beta-Ga₂O₃ [C2/m, #12], calcium at the gallium position neighboring fluorine at the oxygen position (Ca(Ga)–F(O)), charge +1, spin 1/2, on the O site with 3 Ga at a mean 1.91 Å and the Ga site with 6 O at a mean 2.00 Å, about C1 symmetry, nucleus: Ga with 4 O at 1.80 to 1.90 Å, 1.9 Å from the atom with the most spin by r2SCAN on HSE06 geometries => quadrupole coupling eQVzz/h of ⁶⁹Ga 30.9 MHz, net spin on the atom (in its Voronoi cell) -0.005 electrons
GaN (gallium nitride), boron at the gallium position neighboring manganese at the gallium position (B(Ga)–Mn(Ga)), charge +1, spin 3/2, about C1 symmetry, nucleus: Ga with 4 N at 1.93 to 2.00 Å, 3.25 Å from the atom with the most spin by r2SCAN on HSE06 geometries => quadrupole coupling eQVzz/h of ⁶⁹Ga 15.7 MHz, net spin on the atom (in its Voronoi cell) 0.011 electrons